DFT results

Compound  Symmetry  Functional  Remark  Formation energy per atom [eV atom⁻¹]
ZrIrAs  P-43m, no. 215  r²SCAN  -  -0.6
Pu4LaCo3  I4/mcm, no. 140  r²SCAN  doubtful  0.0
Nb2MoS4Se2  P-6m2  LDA  doubtful: it includes the strain energy of another functional's geometry  -1.2
MoPd3Rh5  Imm2  optB88-vdW  doubtful: it includes the strain energy of another functional's geometry  -0.1